Computed values

| Crystal | Space group | Case | observed | Functional | Remark | Result |
|---|---|---|---|---|---|---|
| NbNi2Li5O8 | P2 | - | - | HSE06 hybrid DFT | - | net magnetization 0.00 μ_B/atom |
| MgAcCsPoTe2 | Cmcm | - | - | r2SCAN meta-GGA | - | net magnetization 0.00 μ_B/atom |
| PtMgGe2 | Cmcm | no spin | - | r2SCAN meta-GGA | - | formation energy per atom -0.40 eV atom⁻¹ |
| TiPdBe2 | P63/mmc | - | - | r2SCAN meta-GGA | - | formation energy per atom -0.30 eV atom⁻¹ |
| LuLiTe2 | R-3m | - | - | HSE06 hybrid DFT | - | net magnetization 0.00 μ_B/atom |
| TiFeO3 | Cmcm | - | TiFeO3 (ilmenite, R-3): ordered moment = 4 μB (for Fe) | r2SCAN+U | - | maximum local magnetic moment 3.50 μ_B; saturation magnetization 0.00 T; FM stabilisation energy against the most favourable competing order -11 meV per magnetic atom |
| BiSrF5 | P63/mmc | - | - | DFT (PBE) | - | calculated minimum direct band gap 4.82 eV |
| MnNiRb2Cl6 | P4/mmm | - | - | r2SCAN+U | - | maximum local magnetic moment 4.42 μ_B; saturation magnetization 0.00 T; FM stabilisation energy against the most favourable competing order -86 meV per magnetic atom |
| Sn3ZnYb3Li2 | P-6m2 | - | - | r2SCAN meta-GGA | - | average volume per atom 23.3 Å3/atom |
| BaB8O7N4 | C2 | - | - | the learned potential PET-MAD, at its own relaxed structure and not DFT's | - | MLIP-relaxed volume 11.49 Å3/atom; formation energy after relaxation with a machine-learned potential only -2.186 eV atom⁻¹; MLIP E_hull (MLIP-relaxed structure) 63 meV per atom |
| Hg3Zr2Ge2Te2 | I4/mmm | - | - | r2SCAN meta-GGA | - | energy relative to the most stable decomposition products 12 meV per atom; N(E_F) 0.23 per eV per atom |
| Cs2SnI6 | Fm-3m | - | - | r2SCAN meta-GGA | - | optical dielectric constant calculated with r2SCAN 4.65 |
| IrTeBr | P63mc | - | - | r2SCAN+rVV10 | - | calculated density 8.69 g/cm³; cohesive energy 4.17 eV atom⁻¹ |
| Mn4Pt4B | P4/mmm | - | - | r2SCAN meta-GGA | the magnetic order is undecided | maximum local magnetic moment 3.95 μ_B; saturation magnetization 0.00 T; abs(P(E_F)) 0.0 %; FM stabilisation energy against the most favourable competing order -23 meV per magnetic atom |
| BeOs3Hf3Si2 | P-62m | - | - | r2SCAN meta-GGA | - | calculated VBM–CBM gap 0.00 eV |
| TaCuO3 | C2/m | - | - | r2SCAN meta-GGA | - | average volume per atom 13.7 Å3/atom |
| Li3Mn2SnP | P4mm | - | - | r2SCAN meta-GGA | - | maximum local magnetic moment 3.87 μ_B; saturation magnetization 0.00 T; FM stabilisation energy against the most favourable competing order -274.4 meV per magnetic atom |
| Zn2Ca2P2Te | P63/mmc | - | - | r2SCAN+rVV10 | - | calculated VBM–CBM gap 0.90 eV |
| GaFeLa2O6 | Amm2 | - | - | r2SCAN meta-GGA | - | net magnetization 0.00 μ_B/atom |
| K2Li3CuS3 | Imm2 | - | - | r2SCAN meta-GGA | - | net magnetization 0.00 μ_B/atom |
| TaNa3Se4 | P21 | - | - | r2SCAN+rVV10 | - | formation energy per atom -1.13 eV atom⁻¹ |
| OsMgPb2O6 | I4/m | - | - | r2SCAN meta-GGA | - | calculated density 9.66 g/cm³; energy relative to the most stable decomposition products -6 meV per atom; cohesive energy 4.82 eV atom⁻¹; N(E_F) 0.33 per eV per atom |
| Fe2Co3Cd3O12 | Ia-3d | - | - | r2SCAN+U | - | bulk modulus 137 GPa |
| Y6Al2As7 | R-3 | - | - | r2SCAN meta-GGA | - | net magnetization 0.00 μ_B/atom |